First-principles data

Calculations on a neutral Sb antisite on the Al site (next to 4 Sb) in ordered AlP$_{0.2}$Sb$_{0.8}$ (I$\bar{4}$) (supercell of 40 atoms) with HSE06 hybrid DFT yield a calculated largest spacing between adjacent energy levels near the Fermi level of 0.975 eV and a calculated ε(lowest unoccupied) − ε(highest occupied) of 0.624 eV.
Calculations on AlKS$_{2}$ (C2/c) with HSE06 hybrid DFT yield an enthalpy of formation of -1.41 eV atom⁻¹.
With r2SCAN meta-GGA, we obtain for a neutral vacancy on the Pt sublattice (site 1 of 4) in GePt$_{9}$Ti$_{2}$ (P4/mmm) (supercell of 24 atoms) an average outward displacement of the defect's nearest neighbors of -0.035 Å and a maximum host-atom displacement Δr$_{max}$ of 0.074 Å.
In experiments on bulk RbSb (P212121), the band gap is 0.88 eV. Calculations on a (001)-oriented RbSb surface (P2$_{1}$2$_{1}$2$_{1}$) (thickness t = 19.1 Å) with HSE06 hybrid DFT yield a calculated lowest direct bandgap of 1.238 eV.
Calculations on Zr6FeAs2 (P-62m) with DFT (PBEsol) yield an elastic stiffness coefficient c$_{33}$ of 194.4 GPa, an elastic stiffness coefficient c$_{44}$ of 78.25 GPa, a VRH Poisson's ratio of 0.290, a polycrystalline longitudinal sound velocity of 5.476 km s⁻¹, a transverse wave speed c$_{T}$ in a polycrystalline solid of 2.976 km s⁻¹ and a Debye temperature Θ$_{D}$ from the average sound velocity of 372.3 K.
With HSE06 hybrid DFT, we obtain for a (100)-oriented Ge$_{2}$TiZr$_{2}$ surface (P4/mbm) (thickness t = 10.4 Å) a calculated E$_{gap}$ of 0.00 eV.
Calculations on Sn$_{3}$Ti$_{5}$ (P6$_{3}$/mcm) with TM yield a density of states N(E) averaged over approximately E$_{F}$ ± 0.4 eV of 0.902 states/eV per atom.
Calculations on a (11$\bar{2}$0)-oriented CoNi$_{5}$ surface (P$\bar{6}$m2) (thickness t = 3.7 Å) with HSE06 hybrid DFT (remark: doubtful: it includes the strain energy of another functional's geometry) yield a surface energy γ of 1.59 J m⁻².
Calculations on a (101)-oriented Al$_{2}$CuSe$_{4}$ surface (I$\bar{4}$2m) (thickness t = 4.8 Å) with optB86b-vdW yield a density of states N(E) averaged over approximately E$_{F}$ ± 0.2 eV of 1.044 states/eV per atom.
With HLE17, we obtain for a (100)-oriented Ba$_{2}$CaS$_{3}$ surface (Immm) (thickness t = 8.6 Å) an electron affinity (EA) of 1.97 eV.
Calculations on MgPbSe$_{5}$Sn$_{3}$ (Cm) with SevenNet-l3i5 (machine-learned potential) yield a compression modulus of 44 GPa.
With DFT-LDA, we obtain for a neutral vacancy on the Ge sublattice (site 1 of 6) in Ge$_{3}$SiSn$_{3}$ (P1) (42-atom simulation cell, with respect to the elemental phases) (remark: doubtful: it includes the strain energy of another functional's geometry) a defect formation enthalpy ΔH$_{f}$ of 2.33 eV.
Calculations on a (100)-oriented Al$_{2}$GaN$_{3}$ surface (I$\bar{4}$m2) (thickness t = 9.4 Å) with DFT-LDA yield a valence band maximum below the vacuum level of 5.94 eV.
With vdW-DF2, we obtain for Ni substituting for Ir in TiIrCoAl (P4mm) (1 in 8) a density of states N(E) averaged over approximately E$_{F}$ ± 0.4 eV of 0.746 states/eV per atom.
With HISS, we obtain for S-site N (site 2 of 2) in BaHf$_{4}$S$_{8}$ (R$\bar{3}$m) (1 out of 16) a density of states N(E) averaged over approximately E$_{F}$ ± 0.4 eV of 0.250 states/eV per atom.
Calculations on Co$_{5}$FeZn$_{2}$ (I4/mmm) with HSE06 hybrid DFT (remark: doubtful: it includes the strain energy of another functional's geometry) yield an enthalpy of formation of -0.10 eV atom⁻¹.